{"formula": "hexagonal molybdenum phosphide(11-20) slab", "case": "8.0 Å slab", "xc": "PET-OMAD-S (machine-learned potential)", "γ_surf [J/m^2]": 2.54}
{"formula": "HfSnSe2Te2", "sg": "Pm", "xc": "PBE+D3(BJ)", "length of lattice vector a [Å]": 6.452, "length of lattice vector b [Å]": 3.793, "lattice parameter c [Å]": 6.963, "D_calc [g/cm3]": 6.923, "mean nearest-neighbor separation [Å]": 2.744, "lattice angle β of the conventional cell [degrees]": 90.59}
{"formula": "monoclinic zinc tungstate(001) slab", "sg": "P2/c, monoclinic", "case": "7.5 Å slab", "xc": "HSE06 hybrid DFT", "electron affinity χ [eV]": 4.54}
{"formula": "rhombohedral In4Ca4Sb3As", "sg": "R3m, rhombohedral", "xc": "DFT (PBEsol)", "B0 [GPa]": 40}
{"formula": "trigonal ordered Sc0.5Al0.5N(11-20) slab", "sg": "P3m1, trigonal", "case": "10.0 Å slab", "xc": "DFT-LDA", "electron affinity χ [eV]": 2.40}
{"formula": "tetragonal Na3Cl2Br(110) slab", "sg": "I4/mmm, tetragonal", "case": "11.4 Å slab", "xc": "r2SCAN meta-GGA", "γ_surf [J/m^2]": 0.18}
{"formula": "La2InScO6", "sg": "R3", "xc": "DFT-LDA", "remark": "doubtful: it includes the strain energy of another functional's geometry", "ΔHf [eV atom⁻¹]": -3.35}
{"formula": "trigonal MoWS3Te", "sg": "P3m1, trigonal", "case": "neutral antisite Te on the S sublattice (site 1 of 3), 24-atom supercell, referenced to the pure elements", "xc": "PBE+D3(BJ)", "E_f [eV]": 1.25}